AMSET without the carriers' screening of phonons (r²SCAN's bands fitted to HSE06's, with spin-orbit coupling) run on SrV2O6 (Pbcn) finished: electron mobility at 900 K (AMSET) = 0.0 cm²/(V s), AMSET-calculated power factor (PF) at 900 K, maximised over electron concentration = 1.7 μW/(cm K²), S (AMSET, ne = 10¹⁹ cm⁻³, T = 900 K) = -584 μV/K, ZT at optimal n-type doping (T = 900 K, assumed κL) = 0.14, electron mobility μe at 900 K along the second-highest-mobility axis (AMSET) = 0.0 cm²/(V s), inverse electron lifetime due to polar phonons in the impurity-free crystal at 900 K = 1199.2 per ps
AMSET without the carriers' screening of phonons (r²SCAN's bands fitted to HSE06's, with spin-orbit coupling) run on CuBi2Se3Cl (C2/m, monoclinic), temperature: 900, bands: hse06, carriers: electrons, doping: 19 finished: electron mobility at 900 K (AMSET) = 8 cm²/(V s), electron mobility μe at 900 K along the second-highest-mobility axis (AMSET) = 8 cm²/(V s), relative contribution of polar optical phonons to electron scattering in the pure crystal at 900 K = 95 %, inverse electron lifetime due to polar phonons in the impurity-free crystal at 900 K = 352.7 per ps, AMSET carrier mobility at an n-type doping level of 10¹⁹ cm⁻³ and T = 900 K = 8 cm²/(V s), n-type electrical conductivity from AMSET at a carrier density of 10¹⁹ cm⁻³ and T = 900 K = 13 S/cm
AMSET without the carriers' screening of phonons (r²SCAN's bands fitted to HSE06's, with spin-orbit coupling) run on ordered MgSe0.75S0.25 (R3m, rhombohedral) finished: electron mobility at 900 K (AMSET) = 31 cm²/(V s), AMSET-calculated power factor (PF) at 900 K, maximised over electron concentration = 3.7 μW/(cm K²), S (AMSET, ne = 10¹⁹ cm⁻³, T = 900 K) = -253 μV/K, ZT at optimal n-type doping (T = 900 K, assumed κL) = 0.26, electron mobility μe at 900 K along the second-highest-mobility axis (AMSET) = 32 cm²/(V s), inverse electron lifetime due to polar phonons in the impurity-free crystal at 900 K = 217.0 per ps
AMSET without the carriers' screening of phonons (r²SCAN's bands fitted to HSE06's, with spin-orbit coupling) run on Cu2InAlS4 (I-4) finished: electron mobility at 900 K (AMSET) = 60 cm²/(V s), AMSET-calculated power factor (PF) at 900 K, maximised over electron concentration = 6.2 μW/(cm K²), S (AMSET, ne = 10¹⁹ cm⁻³, T = 900 K) = -253 μV/K, ZT at optimal n-type doping (T = 900 K, assumed κL) = 0.43, electron mobility μe at 900 K along the second-highest-mobility axis (AMSET) = 62 cm²/(V s), inverse electron lifetime due to polar phonons in the impurity-free crystal at 900 K = 100.3 per ps
AMSET without the carriers' screening of phonons (r²SCAN's bands fitted to HSE06's, with spin-orbit coupling) run on zircon-type VLuO4 finished: electron mobility at 900 K (AMSET) = 2 cm²/(V s), AMSET-calculated power factor (PF) at 900 K, maximised over electron concentration = 2.4 μW/(cm K²), S (AMSET, ne = 10¹⁹ cm⁻³, T = 900 K) = -445 μV/K, ZT at optimal n-type doping (T = 900 K, assumed κL) = 0.18, electron mobility μe at 900 K along the second-highest-mobility axis (AMSET) = 2 cm²/(V s), inverse electron lifetime due to polar phonons in the impurity-free crystal at 900 K = 727.4 per ps
AMSET without the carriers' screening of phonons (r²SCAN's bands fitted to HSE06's, with spin-orbit coupling) run on WY6O12 (R-3, rhombohedral) finished: electron mobility at 900 K (AMSET) = 0.0 cm²/(V s), AMSET-calculated power factor (PF) at 900 K, maximised over electron concentration = 0.2 μW/(cm K²), S (AMSET, ne = 10¹⁹ cm⁻³, T = 900 K) = -618 μV/K, ZT at optimal n-type doping (T = 900 K, assumed κL) = 0.02, electron mobility μe at 900 K along the second-highest-mobility axis (AMSET) = 0.0 cm²/(V s), inverse electron lifetime due to polar phonons in the impurity-free crystal at 900 K = 311.4 per ps
AMSET without the carriers' screening of phonons (r²SCAN's bands fitted to HSE06's, with spin-orbit coupling) run on InNa3O3 (P21/c, monoclinic), temperature: 900, bands: hse06, carriers: electrons, doping: 19 finished: electron mobility at 900 K (AMSET) = 8 cm²/(V s), electron mobility μe at 900 K along the second-highest-mobility axis (AMSET) = 8 cm²/(V s), relative contribution of polar optical phonons to electron scattering in the pure crystal at 900 K = 100 %, inverse electron lifetime due to polar phonons in the impurity-free crystal at 900 K = 554.7 per ps, AMSET carrier mobility at an n-type doping level of 10¹⁹ cm⁻³ and T = 900 K = 7 cm²/(V s), n-type electrical conductivity from AMSET at a carrier density of 10¹⁹ cm⁻³ and T = 900 K = 12 S/cm
AMSET without the carriers' screening of phonons (r²SCAN's bands fitted to HSE06's, with spin-orbit coupling) run on ordered ZnSe0.25S0.75 (I-42m, tetragonal), temperature: 900, bands: hse06, carriers: electrons, doping: 19 finished: electron mobility at 900 K (AMSET) = 54 cm²/(V s), electron mobility μe at 900 K along the second-highest-mobility axis (AMSET) = 52 cm²/(V s), relative contribution of polar optical phonons to electron scattering in the pure crystal at 900 K = 95 %, inverse electron lifetime due to polar phonons in the impurity-free crystal at 900 K = 145.7 per ps, AMSET carrier mobility at an n-type doping level of 10¹⁹ cm⁻³ and T = 900 K = 45 cm²/(V s), n-type electrical conductivity from AMSET at a carrier density of 10¹⁹ cm⁻³ and T = 900 K = 72 S/cm
AMSET without the carriers' screening of phonons (r²SCAN's bands fitted to HSE06's, with spin-orbit coupling) run on lead-tin yellow type I (SnPb2O4) (P42/mbc, tetragonal) finished: electron mobility at 900 K (AMSET) = 5 cm²/(V s), AMSET-calculated power factor (PF) at 900 K, maximised over electron concentration = 3.5 μW/(cm K²), S (AMSET, ne = 10¹⁹ cm⁻³, T = 900 K) = -358 μV/K, ZT at optimal n-type doping (T = 900 K, assumed κL) = 0.21, electron mobility μe at 900 K along the second-highest-mobility axis (AMSET) = 4 cm²/(V s), inverse electron lifetime due to polar phonons in the impurity-free crystal at 900 K = 444.2 per ps
AMSET without the carriers' screening of phonons (r²SCAN's bands fitted to HSE06's, with spin-orbit coupling) run on La(CN2)Cl (P21/m) finished: electron mobility at 900 K (AMSET) = 1 cm²/(V s), AMSET-calculated power factor (PF) at 900 K, maximised over electron concentration = 3.4 μW/(cm K²), S (AMSET, ne = 10¹⁹ cm⁻³, T = 900 K) = -512 μV/K, ZT at optimal n-type doping (T = 900 K, assumed κL) = 0.27, electron mobility μe at 900 K along the second-highest-mobility axis (AMSET) = 1 cm²/(V s), inverse electron lifetime due to polar phonons in the impurity-free crystal at 900 K = 940.8 per ps
AMSET without the carriers' screening of phonons (r²SCAN's bands fitted to HSE06's, with spin-orbit coupling) run on In2PbS4 (Pnma, orthorhombic) finished: electron mobility at 900 K (AMSET) = 2 cm²/(V s), AMSET-calculated power factor (PF) at 900 K, maximised over electron concentration = 4.0 μW/(cm K²), S (AMSET, ne = 10¹⁹ cm⁻³, T = 900 K) = -479 μV/K, ZT at optimal n-type doping (T = 900 K, assumed κL) = 0.30, electron mobility μe at 900 K along the second-highest-mobility axis (AMSET) = 2 cm²/(V s), inverse electron lifetime due to polar phonons in the impurity-free crystal at 900 K = 564.2 per ps
AMSET, without screening, in r²SCAN with spin-orbit coupling run on SnCdTl2Te4 (I-42m, tetragonal), temperature: 900, carriers: electrons, doping: 19 finished: electron mobility at 900 K (AMSET) = 17 cm²/(V s), S (AMSET, ne = 10¹⁹ cm⁻³, T = 900 K) = -403 μV/K, AMSET-calculated power factor (PF) at 900 K, maximised over electron concentration = 11.9 μW/(cm K²)
AMSET without the carriers' screening of phonons (r²SCAN's bands fitted to HSE06's, with spin-orbit coupling) run on Cu2Zn3As4O16 (P1, triclinic) finished: electron mobility at 900 K (AMSET) = 0.0 cm²/(V s), AMSET-calculated power factor (PF) at 900 K, maximised over electron concentration = 0.3 μW/(cm K²), S (AMSET, ne = 10¹⁹ cm⁻³, T = 900 K) = -595 μV/K, ZT at optimal n-type doping (T = 900 K, assumed κL) = 0.03, electron mobility μe at 900 K along the second-highest-mobility axis (AMSET) = 0.0 cm²/(V s), inverse electron lifetime due to polar phonons in the impurity-free crystal at 900 K = 1410.5 per ps
AMSET without the carriers' screening of phonons (r²SCAN's bands fitted to HSE06's, with spin-orbit coupling) run on InLa3O6 (Cmc21, orthorhombic) finished: electron mobility at 900 K (AMSET) = 5 cm²/(V s), AMSET-calculated power factor (PF) at 900 K, maximised over electron concentration = 1.8 μW/(cm K²), S (AMSET, ne = 10¹⁹ cm⁻³, T = 900 K) = -340 μV/K, ZT at optimal n-type doping (T = 900 K, assumed κL) = 0.14, electron mobility μe at 900 K along the second-highest-mobility axis (AMSET) = 5 cm²/(V s), inverse electron lifetime due to polar phonons in the impurity-free crystal at 900 K = 579.1 per ps
AMSET without the carriers' screening of phonons (r²SCAN's bands fitted to HSE06's, with spin-orbit coupling) run on scheelite-type WBaO4 (I41/a, tetragonal) finished: electron mobility at 900 K (AMSET) = 0.0 cm²/(V s), AMSET-calculated power factor (PF) at 900 K, maximised over electron concentration = 1.5 μW/(cm K²), S (AMSET, ne = 10¹⁹ cm⁻³, T = 900 K) = -613 μV/K, ZT at optimal n-type doping (T = 900 K, assumed κL) = 0.13, electron mobility μe at 900 K along the second-highest-mobility axis (AMSET) = 0.0 cm²/(V s), inverse electron lifetime due to polar phonons in the impurity-free crystal at 900 K = 1497.3 per ps